wurtzite magnesium oxide [P6_3mc], (11-20) face, 6.6 Å thick layer | DFT-PBE | theoretical smallest direct gap 3.063 eV [experiment: bulk MgO (NaCl type, Fm-3m): band gap 8.0 eV]
monoclinic BiSbS3 [C2/m], ultrathin sheet, number of layers: 1 | r2SCAN+D3(BJ) (remark: doubtful: it includes the strain energy of another functional's geometry) | cleavage energy 0.29 J/m²